Calculated properties

Q: What does MACE-MPA-0 (machine-learned potential) give for Ge1 Pt4 Si3 [Pm, No. 6]?
A: The volume is 15.6 Å³/atom.

Task: estimate the MACE-MPA-0 (machine-learned potential) result for O6 Pb1 Ru2 Sr1 [Imm2, No. 44].
Answer: volume 12.7 Å³/atom

Q: What does SevenNet-0+D3(BJ) (machine-learned potential) give for Ga2 Se1 Te1 [R3m, No. 160] ((0001) in-plane biaxial strain of -1%)?
A: The volume is 26.5 Å³/atom.

Task: estimate the WC result for Cd3 Mg1 Se4 [Amm2, No. 38].
Answer: volume 28.0 Å³/atom